Calculated properties

We ran r2SCAN+rVV10 on Fm-3m Co(111) on P63/mmc MoS2(0001) (remark: this method failed a lab check: work of separation) and found that its ideal work of separation is 1.15 J/m2.

We ran r2SCAN+rVV10 on two-layer Bi2S3 (remark: this method failed a lab check: work of separation) and found that its W_sep is 0.270 J/m2.

We ran r2SCAN+rVV10 on a film of NiAs-type RhTe(10-11) on hexagonal Ta2AlC(0001), fit 2 and found that its ideal work of separation is 3.49 J/m2, its shortest distance across the interface is 2.52 Å and its contact potential difference is -0.432 eV.

When a film of cubic BeS(110) on trigonal La2O3(0001) is calculated with r2SCAN+rVV10, the ideal work of separation is 1.31 J/m2, the shortest distance across the interface is 1.57 Å and the interface dipole is 2.12 eV.

We ran r2SCAN+rVV10 on a film of zinc-blende BeTe(111)B on orthorhombic Ag2BaSnSe4(010) and found that its ideal work of separation is 0.553 J/m2, its shortest distance across the interface is 2.12 Å and its interface dipole is 0.454 eV.

We ran r2SCAN+rVV10 on a film of orthorhombic Sr2Ge(001) on α-SnWO4(010) and found that its ideal work of separation is 1.35 J/m2, its shortest distance across the interface is 2.41 Å and its interface dipole is -1.27 eV.

When I-42d AgAlSe2(101) on P4/nmm LaOF(100) is calculated with r2SCAN+rVV10, the ideal work of separation is 0.907 J/m2, the shortest distance across the interface is 1.73 Å and the interface dipole is 1.86 eV.

When a film of bcc Na(110) on monoclinic HfO2(111) is calculated with r2SCAN+rVV10 (remark: this method failed a lab check: work of separation), the ideal work of separation is 0.632 J/m2.

When a film of TiO2(101) [P4_2/mnm] on brownmillerite-type Ca2Al2O5(010) is calculated with r2SCAN+rVV10, the ideal work of separation is 2.05 J/m2, the shortest distance across the interface is 1.73 Å and the interface dipole is -0.360 eV.

We ran r2SCAN+rVV10 on a film of orthorhombic NiGe(101) on rhombohedral TlSbTe2(10-14) (remark: this method failed a lab check: work of separation) and found that its ideal work of separation is 1.37 J/m2.

When a film of scheelite-type HfGeO4(001) on rhombohedral Sb2TeSe2(0001) is calculated with r2SCAN+rVV10, the ideal work of separation is 0.321 J/m2, the shortest distance across the interface is 3.27 Å and the interface dipole is 0.456 eV.

We ran r2SCAN+rVV10 on Fd-3m Ge(100) on P42/nmc HfO2(001) and found that its ideal work of separation is 0.921 J/m2, its shortest distance across the interface is 1.93 Å and its interface dipole is 0.223 eV.

When a film of sulvanite-type Cu3TaTe4(110) on cubic NaBr(110), fit 2 is calculated with r2SCAN+rVV10, the ideal work of separation is 0.506 J/m2, the shortest distance across the interface is 2.37 Å and the interface dipole is 0.530 eV.

When a film of rock-salt LiH(100) on cubic BaO(100) is calculated with r2SCAN+rVV10, the ideal work of separation is 0.743 J/m2, the shortest distance across the interface is 1.97 Å and the interface dipole is 1.22 eV.

When a film of orthorhombic RuSb2(010) on tetragonal Bi2O2Se(101) is calculated with r2SCAN+rVV10, the ideal work of separation is 0.368 J/m2, the shortest distance across the interface is 1.99 Å and the interface dipole is 1.40 eV.

When a film of fcc Al(110) on Heusler Co2MnGe(111), fit 4 is calculated with r2SCAN+rVV10, the ideal work of separation is 4.64 J/m2, the shortest distance across the interface is 2.27 Å and the contact potential difference is 0.153 eV.

We ran r2SCAN+rVV10 on a film of tetragonal Sn(110) on orthorhombic As2O5(101) (remark: this method failed a lab check: work of separation) and found that its ideal work of separation is 1.65 J/m2.

We ran r2SCAN+rVV10 on a film of fcc Au(111) on orthorhombic SrCO3(001) (remark: this method failed a lab check: work of separation) and found that its ideal work of separation is 0.458 J/m2.

When a film of hexagonal Ho(10-11) on cubic KBr(110) is calculated with r2SCAN+rVV10 (remark: this method failed a lab check: work of separation), the ideal work of separation is 0.607 J/m2.

We ran r2SCAN+rVV10 on a film of rock-salt KF(100) on monoclinic BiVO4(010) and found that its ideal work of separation is 0.582 J/m2, its shortest distance across the interface is 2.49 Å and its interface dipole is -2.44 eV.

We ran r2SCAN+rVV10 on a film of hexagonal V2AlC(0001) on C40 NbGe2(0001) and found that its ideal work of separation is 5.43 J/m2, its shortest distance across the interface is 2.60 Å and its contact potential difference is 0.623 eV.

When V(110) on top of Ga-terminated 211 MAX-type Ti2GaC(0001) is calculated with r2SCAN+rVV10, the ideal work of separation is 4.11 J/m2, the W_adh (upper limit 2 × metal surface energy) is 4.11 J/m2, the contact angle θ is 66.0 deg and the interfacial separation is 2.14 Å.

When P4mm BaTiO3(110) on I-42d CuGaSe2(101), fit 2 is calculated with r2SCAN+rVV10, the ideal work of separation is 0.775 J/m2, the shortest distance across the interface is 1.89 Å and the interface dipole is -0.976 eV.

When a film of Ruddlesden-Popper Ba2ZrS4(001) on cubic AlP(100) is calculated with r2SCAN+rVV10, the ideal work of separation is 0.827 J/m2, the shortest distance across the interface is 2.27 Å and the interface dipole is -2.57 eV.